P1 Si1 Ta4 (P4/mcc) / DFT (r2SCAN) / worst-axis ρ_0λ 15.8 ×10⁻¹⁶ Ω m²
Ga1 Nb14 W1 (P4/mmm) / DFT (r2SCAN) / real part of the dielectric constant at a wavelength of 633 nm -11 / Im(ε) at 633 nm 23
La1 Pt1 Sc1 (P4/nmm) / DFT (r2SCAN) / La 5d PDOS per atom integrated over occupied states 2.4 / occupied La 5d band centre relative to E_F -1.55 eV / La 4f PDOS per atom integrated over occupied states 0.1 / occupied La 4f band centre relative to E_F -2.06 eV / Sc 3d PDOS per atom integrated over occupied states 1.8 / occupied Sc 3d band centre relative to E_F -2.02 eV
layered caesium antimony iodide / r2SCAN+rVV10 / energy above hull (E_hull) 0.0 meV per atom / cohesion energy 2.53 eV per atom / mass per unit volume 4.69 g/cm³ / formation energy with SOC -1.016 eV per atom
Ca1 O2 V1 (R-3m) / r2SCAN+U / absolute value of eQV_zz/h at the vanadium nucleus 1.13 MHz / V NQR frequency ν_NQR (highest line) 0.241 MHz / oxygen electric field gradient (V_zz) -0.75 ×10²¹ V/m² / η of the EFG at O 0.20 / absolute value of eQV_zz/h at the oxygen nucleus 0.466 MHz / O NQR frequency ν_NQR (highest line) 0.139 MHz
europium(II) chloride fluoride (P4/nmm) / DFT (r2SCAN) / Eu 5d PDOS per atom integrated over occupied states 0.8 / europium 5d band centre (filled states only, valence band top at zero) -6.90 eV / Eu 4f PDOS per atom integrated over occupied states 7.0 / europium 4f band centre (filled states only, valence band top at zero) -0.10 eV / Cl 3p PDOS per atom integrated over occupied states 5.4 / chlorine 3p band centre (filled states only, valence band top at zero) -5.78 eV
Ca3Fe2Si4O14 (C2/c) / r2SCAN+U shifted to the HSE06 gap / E_onset (direct absorption, α = 1/μm) 3.34 eV / calculated absorption onset relative to the band gap 0.04 eV / E_onset (direct absorption, α = 10/μm) 3.51 eV / α_dir(589 nm) 0.00 per μm / ideal solar cell efficiency η (thickness L = 0.5 μm, direct absorption) 1.9 %
Ir1 Pd3 Sn4 (Pm) / DFT (r2SCAN) / average interband ε₂ between 800 and 2500 nm 32